Computed values

Task: estimate the r²SCAN result for Ag2AlBS4 in I-4, no. 82.
Answer: density 4.25 g/cm³, energy above competing phases 28 meV/atom and cohesive energy 4.03 eV/atom

Q: What does r²SCAN+rVV10 give for B2Mg3O6 in Pnnm, no. 58?
A: The density is 3.13 g/cm³, the energy above competing phases is -13 meV/atom and the cohesive energy is 6.12 eV/atom.
When it is measured, the density is 3.1 g/cm³ (kotoite, natural mineral).

Q: What does r²SCAN give for Ba2MgO7Si2 in P-421m, no. 113?
A: The density is 4.24 g/cm³, the energy above competing phases is -18 meV/atom and the cohesive energy is 6.14 eV/atom.
In the lab, Ba2MgO7Si2 (phase not stated) shows a density of 4.26 g/cm³ (Eu-doped).

Task: estimate the r²SCAN result for Sr2Ru3O8 in C2/m.
Answer: density 5.60 g/cm³, energy above competing phases 39 meV/atom and cohesive energy 5.29 eV/atom

Q: What does r²SCAN+U give for Ba3Mn2O7 in I4/mmm, no. 139?
A: The density is 6.49 g/cm³.

Q: What does r²SCAN give for B2FeMn in Amm2, no. 38?
A: The density is 6.62 g/cm³, the energy above competing phases is -13 meV/atom, the cohesive energy is 5.46 eV/atom and the states at Fermi level is 0.35 per eV per atom.

Q: What does rev-vdW-DF2 give for HfSe3 in P21/m, no. 11?
A: The density is 7.36 g/cm³ and the energy above competing phases is -23 meV/atom.

Task: estimate the r²SCAN+rVV10 result for Cl2I2Pb in C2/c, no. 15.
Answer: density 4.75 g/cm³, energy above competing phases 325 meV/atom and cohesive energy 2.28 eV/atom

Q: What does r²SCAN give for BaMgO2 in P3121?
A: The density is 4.74 g/cm³, the energy above competing phases is 55 meV/atom and the cohesive energy is 5.17 eV/atom.

Q: What does r²SCAN give for Sr4FeIrO8 in Cmmm?
A: The density is 6.25 g/cm³, the energy above competing phases is 6 meV/atom and the cohesive energy is 5.34 eV/atom.

Task: estimate the r²SCAN result for Na2O7Sb4 in C2/c, no. 15.
Answer: density 4.49 g/cm³, energy above competing phases -11 meV/atom and cohesive energy 4.05 eV/atom
As measured, Na2O7Sb4 (C2/c) has a density of 4.58 g/cm³.

Q: What does r²SCAN give for ZrS in P4/nmm?
A: The density is 5.68 g/cm³, the cohesive energy is 5.99 eV/atom and the states at Fermi level is 0.667 per eV per atom.